Simulation summary

an extra Tl atom in porous organosilicate glass (SiCOH) with two methyl groups to three Si, mean over cells' lowest sites by r2SCAN (remark: not checked against measurements; the glass is a bond-switching model) => transition level above valence band (+1/0) 4.36 eV
tetragonal SrTiO3, Cd incorporated on the Ti sublattice, charge -1, spin 1/2, about C1 symmetry, nucleus: O with 1 Ti at 1.79 Å, 1 Cd at 2.15 Å and 4 Sr at 2.62 to 2.99 Å, 4.87 Å from the atom with the most spin by HSE06 (remark: this charge is never the stable one; some of the distortion may be the host's own) => isotropic ¹⁷O hyperfine coupling a -4.34 MHz, axial ¹⁷O hyperfine coupling b (A∥ = a + 2b) -2.03 MHz, quadrupole coupling eQVzz/h of ¹⁷O -0.92 MHz, field-gradient asymmetry η 0.29, net spin on the atom (in its Voronoi cell) 0.011 electrons, net s spin on the atom (in its PAW sphere) 0.001 electrons
amorphous In-Zn mixed oxide with a molar In-to-Zn ratio of 5:1, In atom (bonded to 5 O; 3.90 Å from the defect) at an O vacancy (charge +2; the missing O was bonded to 2 In and 1 Zn; nearest metals Zn at 2.1 Å, In at 2.5 Å, In at 2.5 Å, Zn at 2.6 Å and In at 3.4 Å) by LAK on r²SCAN geometries (remark: such values missed their lab check, which had only other elements; a learned potential made the glass) => quadrupole coupling C_Q of ¹¹⁵In 243 MHz
substitutional P on the Ta site in amorphous Ta4N, mean of the per-site values by PBEsol on r²SCAN geometries (remark: not checked against measurements; a learned potential made the glass; some hops differ from the host atom's; some hops don't start from their lowest state; some hops end in hardly any well; sites were chosen for an easy hop of the host's atom) => activation energy of the vacancy hop relative to Ta's own (barrier difference less binding) 1.34 eV
hafnium oxide HfO2 [Pca2_1], pair made of Mg incorporated on the Hf sublattice and La incorporated on the Hf sublattice, lowest-energy configuration for each charge state by r2SCAN (remark: not checked against measurements) => relaxation volume (charge 0) 12.9 Å³
HfS2:Cl (space group P-3m1) with Cl substituting 2.08% of S, [Cl_S] = 6.2×10²⁰ cm⁻³, layered bulk, periodic dopants (q = 0), undoped r2SCAN+rVV10 cell, w/o SOC by LAK on r²SCAN+rVV10 geometries (remark: not checked against measurements) => Fermi level above the conduction band edge (undoped host with as many electrons in jellium) 0.108 eV
amorphous Ga-Zn oxide (Ga:Zn = 1:1), O atom (bonded to 2 Ga and 1 Zn; 2.96 Å from the defect) at an O vacancy (charge 0; the missing O was bonded to 2 Ga and 1 Zn; nearest metals Ga at 1.6 Å, Zn at 1.7 Å, Ga at 2.8 Å, Zn at 3.0 Å and Ga at 3.2 Å) by r2SCAN (remark: not checked against measurements; a learned potential made the glass; with the core hole its sign may differ) => initial-state O 1s binding-energy shift (relative to its element's mean in the defect-free film) -0.18 eV, initial-state O 1s binding-energy shift (relative to the same atom without the defect) -0.05 eV
the aqueous cleavage of the Si-Si bond of SiHF2-SiH3 (a cluster model of silicon) by water (helped by NH3), 3 further explicit waters, etchant at 1 mol/L, associative path by ωB97M-V/SMD//B3LYP-D4 (remark: this method missed its lab check; the change with temperature is unreliable) => Gibbs energy barrier at 80 °C (largest rise from the reactants or any minimum reached first) 53.9 kJ/mol, log10 of the Eyring rate per bond in s⁻¹ (80 °C, 1 mol/L of etchant) 4.9
3C-SiC [F-43m], Fe incorporated on the Si sublattice, 3C polytype, charge 0, spin 2, about C3v symmetry, nucleus: Si with 4 C at 1.88 to 1.89 Å, 3.07 Å from the atom with the most spin, mean of 3 alike by r²SCAN on HSE06 geometries (remark: may be spin-contaminated; the isotropic part lacks core polarization) => isotropic ²⁹Si hyperfine coupling a -4.05 MHz, axial ²⁹Si hyperfine coupling b (A∥ = a + 2b) -0.53 MHz
vanadium nitride VN [P-6m2], Ag incorporated on the N sublattice by optB86b-vdW on r²SCAN geometries (remark: not checked against measurements) => solution energy (against bulk Ag and N2) 11.83 eV
reaction Ru(C2H5)Cp(CO)2* → Ru(cyclo[CCHCHCHCH])(C2H5)(CO)2* + H* on Ru(10-15) precovered with 8.9 O per nm², 1.69 nm² of surface per periodic cell by harmonic transition-state theory on optB88-vdW//rev-vdW-DF2 (remark: the same calculation in rev-vdW-DF2 missed its lab check on clean surfaces' barriers; the layer has a lower arrangement that the search missed; the layer rearranges into a higher form than its reference, and a lower one may exist; the search may have missed a lower arrangement of the layer; may be too fast, as any rise to the separated fragments isn't counted) => log10 of the reaction probability per collision from the gas (300 °C, if the layer doesn't block it) 0.0
HfSiO4 [I4_1/amd], pair made of a missing O atom and Al incorporated on the Si sublattice, charge 0, spin 1/2, about Cs symmetry, nucleus: Al with 3 O at 1.72 Å, part of the defect and with the most spin by HSE06 (remark: the isotropic part lacks core polarization) => principal ²⁷Al hyperfine value (smallest in size) 293 MHz, principal ²⁷Al hyperfine value (middle in size) 294 MHz, principal ²⁷Al hyperfine value (largest in size) 374 MHz
reaction TiCpCl3* → TiCpCl2* + Cl* on Al-terminated Al3Ti(110) precovered with 7.1 CH3 per nm², 1.4 nm² of surface per periodic cell by rev-vdW-DF2 (remark: this method missed its lab check on clean surfaces' barriers; the layer has a lower arrangement that the search missed; the saddle has no imaginary mode on a rigid slab; the program warned about an electronic state; the search may have missed a lower arrangement of the layer; the layer is metastable; it binds differently on the clean surface) => energy of the transition state less that on the clean surface, both relative to the gas 1.14 eV
amorphous 3:1:1 indium-gallium-zinc oxide, O atom (bonded to 3 In and 1 Ga at 2.01 to 2.19 Å), defect-free, melt-quenched sample 5 by r²SCAN with semicore states (remark: such values missed their lab check; a learned potential made the glass) => quadrupole coupling C_Q of ¹⁷O -1.17 MHz
amorphous 4:1:1 indium-gallium-zinc oxide, In atom (bonded to 6 O; 3.82 Å from the defect) at interstitial H (charge +1; as a hydroxyl; nearest metals Ga at 2.7 Å, Ga at 2.7 Å, In at 2.8 Å, In at 2.8 Å and In at 3.0 Å) by r2SCAN (remark: not checked against measurements; a learned potential made the glass; without the cell's charged background, about 0.2 eV higher per unit of positive charge; with the core hole its sign may differ) => initial-state In 1s binding-energy shift (relative to its element's mean in the defect-free film) 0.33 eV, initial-state In 1s binding-energy shift (relative to the same atom without the defect) 0.03 eV
In2O3 (Ia-3) with Se on 3.12% of the In sites (9.5×10²⁰ cm⁻³), periodic array of neutral dopants, site beside 6 O, at the undoped r2SCAN lattice, site symmetry 1, no spin-orbit coupling by LAK on r²SCAN geometries (remark: not checked against measurements; another form is close in energy, and other methods may prefer it) => computed mean energy of the lowest impurity band in the gap (above the valence band edge) 0.08 eV, computed bottom of the lowest impurity band in the gap (above the valence band edge) 0.06 eV, computed top of the lowest impurity band in the gap (above the valence band edge) 0.10 eV, filling of the lowest impurity band in the gap 100 %, share on Se of the lowest impurity band in the gap 0.0 %, share on Se's neighbors of the lowest impurity band in the gap 23 %
amorphous In-Ga oxide (In:Ga = 1:1), In atom (bonded to 4 O at 2.05 to 2.13 Å), defect-free, quenched sample 5 by LAK on r²SCAN geometries (remark: such values missed their lab check, which had only other elements; a learned potential made the glass) => quadrupole coupling C_Q of ¹¹⁵In 222 MHz
the aqueous cleavage of the Ge-Se bond of GeH2(OH)-SeGeH3 (a cluster model of GeSe) by acid hydrolysis with H3O⁺, 3 further explicit waters, etchant at 1 mol/L, associative path by ωB97M-V/C-PCM//B3LYP-D4 (remark: this method missed its lab check; in ωB97M-V/SMD it lies below a neighboring minimum, so is no barrier from that side; probably too high, as the hydronium must stay beside the bond) => Gibbs energy of the third transition state relative to the separated reactants (Ge-Se breaks and H transfer, 25 °C) 79.7 kJ/mol
HCOOH* → COOH* + H* on Rh(111) precovered with 3.0 CH2CHCH2/nm², 1.01 nm² of surface per periodic cell by harmonic transition-state theory on r²SCAN+rVV10//rev-vdW-DF2 (remark: the same calculation in rev-vdW-DF2 missed its lab check on clean surfaces' barriers; the slab's lower magnetic state isn't used) => log10 of the forward rate constant in s⁻¹ (200 °C) 10.2, log10 of the forward rate constant in s⁻¹ (300 °C) 10.7, log10 of the forward rate constant in s⁻¹ (400 °C) 11.0
bixbyite In2O3, vanadium incorporated on the In sublattice, charge +1, spin 1/2, on the In site with 6 O at a mean 2.19 Å, about C2 symmetry, nucleus: In with 6 O at 2.11 to 2.26 Å, 3.83 Å from the atom with the most spin, mean of 2 alike by r²SCAN on HSE06 geometries => quadrupole coupling eQVzz/h of ¹¹⁵In -146 MHz, net spin on the atom (in its Voronoi cell) 0.001 electrons
an O vacancy with added H near the interface of amorphous La2O3 on amorphous SiO2, 6.1 Å into the amorphous La2O3 from interface 1 by HISS (remark: one site in one model; shallow levels aren't counted; the passivant doesn't stay bonded at the defect; includes a wider rearrangement of the stack; its depth differs with its charge) => stable charge with the Fermi level at the VBM of amorphous La2O3 3 e, stable charge with the Fermi level at the CBM of amorphous La2O3 1 e
reaction Sc(Me-amd)Cp2* → ScCp2* + Me-amd* on Al/Sc-terminated Al3Sc(111) precovered with 2.5 CH3CH(CH2)CH3 per nm², 2.03 nm² cell, Me-amd: N,N'-dimethylacetamidinate by harmonic transition-state theory on rev-vdW-DF2 (remark: this method missed its lab check on clean surfaces' barriers; the barrier may be far too high, as the path may not begin at the reactant's lowest pose; may be too fast, as any rise to the separated fragments isn't counted) => log10 of the forward rate constant in s⁻¹ (200 °C) -14.5, log10 of the forward rate constant in s⁻¹ (300 °C) -10.2, log10 of the forward rate constant in s⁻¹ (400 °C) -7.2, log10 of the reaction probability per collision from the gas (300 °C, if the layer doesn't block it) -18.1
NbAl3 [I4/mmm], W migration by the vacancy mechanism, starting from W on Al's site and a vacancy of Al, whose lowest pair has W moved to Nb's site by optB86b-vdW on r²SCAN geometries (remark: not checked against measurements; an upper bound; activation energies built on it missed their lab check) => migration barrier (within the (001) plane) 1.22 eV, upper bound on the migration barrier (in all three dimensions) 1.76 eV, top of the highest hop in which the guest moves (above the lowest guest-vacancy pair) 1.17 eV
the aqueous conversion of [Bi(C3H4N2)2(H2O)6]³⁺ (distorted dodecahedral, singlet, ligand bound by 2 ring N, protonated at ring N ×2) to [Bi(C3H4N2)2(H2O)5]³⁺ (pentagonal bipyramidal, singlet, ligand bound by 2 ring N, protonated at ring N ×2), balanced by liquid water; ligand, in any protonation state: pyrazole by LC-ωPBE-D3(BJ)/SMD//B3LYP-D4 with no outer waters (remark: not checked against measurements) => standard Gibbs energy change at 25 °C -11.9 kJ/mol